Computed values

formula	case	method	remark	Arrhenius activation energy of molecular desorption (250 °C) [eV]	log10 of the rate constant of molecular desorption in s⁻¹ (150 °C)	log10 of the rate constant of molecular desorption in s⁻¹ (250 °C)	log10 of the rate constant of molecular desorption in s⁻¹ (350 °C)
amorphous HfO2 with 6.7 OH/nm²	Hf(NO3)4 adsorbed on a full inhibitor layer of acetic acid (bound by AcOH + OH* → C2H3O2* + H2O; 6.7 per nm²), less one molecule per cell,, 1.19 nm² periodic slab model	transition-state theory on optB88-vdW//r²SCAN+rVV10	not checked against measurements; one patch of a glass that a learned potential made; with estimated vibrations	1.55	2.2	5.8	8.2